Calculated properties

compound, space group, system, theory, density of states within about 0.4 eV of the Fermi level [states/eV per atom]
Hf6CuZn5, C2/m, "neutral Hf-on-Zn antisite (site 3 of 3), 24-atom cell", DFT (r2SCAN), 0.870
Ge4Bi3InTe10, Pm, -, DFT (LDA), 0.236
Sc4MgC2S, P-6m2, "Va_S^0 defect, supercell of 32 atoms", r²SCAN+rVV10, 0.549
Ga2Zn2Au2Ca, R-3m, -, DFT (LDA), 0.363